DFT results

cyclo[CH2CH2CH2CHCH]* → cyclo[CH2CH2CHCHCH]* + H* on the Al/Cu-terminated η2-CuAl(001) surface (axes b < c < a) was studied in optB88-vdW//rev-vdW-DF2 (remark: the same calculation in rev-vdW-DF2 missed its lab check), where its E_TS − E_IS, with the adsorbed reactant as initial state equals 1.05 eV and its transition-state energy relative to the gas-phase reactant equals -0.38 eV.
the gas-phase ligand exchange Ti(N(CH3)2)2Cl2 + AlH3 → TiH(N(CH3)2)2Cl + AlH2Cl was studied in ωB97M-V//ωB97X-D3(BJ) (remark: not checked against measurements), where its reaction enthalpy ΔH_r (298 K) equals 23.0 kJ mol⁻¹, its reaction Gibbs free energy (T = 100 °C, p = 1 bar) equals 16.9 kJ mol⁻¹, its reaction Gibbs free energy (T = 200 °C, p = 1 bar) equals 15.0 kJ mol⁻¹, its reaction Gibbs free energy (T = 300 °C, p = 1 bar) equals 13.1 kJ mol⁻¹ and its reaction Gibbs free energy (T = 400 °C, p = 1 bar) equals 11.1 kJ mol⁻¹.
Substitutional nickel on the aluminum site in magnesium aluminate spinel was studied in r2SCAN with HSE06 band edges (remark: this method missed its lab check on levels), where its zero-phonon line (ZPL) for electron capture at q = 0 equals 4.09 eV, its relaxation energy for electron capture in charge state 0 equals 1.34 eV, its average phonon energy ⟨ħω⟩ for electron trapping at a defect of charge 0 equals 79 meV, its Huang–Rhys factor (lower bound) for electron capture in the 0 charge state equals 16.9, its classical activation energy for non-radiative electron capture by a centre of charge 0 equals 1.41 eV and its emission bandwidth at room temperature for electron capture by a center of charge 0 equals 0.80 eV.
Within rev-vdW-DF2, the reaction H2* → 2 H* on Si-terminated IrSi(011) (axes b < a < c) precovered with 8.9 Cl per nm² (1.57 nm² cell) (remark: this method missed its lab check on clean surfaces' barriers) is found to have an E_TS − E_IS, with the adsorbed reactant as initial state of 0.06 eV, an E_a of the reverse step, with the products adsorbed apart as the reference of 1.08 eV and a transition-state energy relative to the gas-phase reactant of -0.06 eV.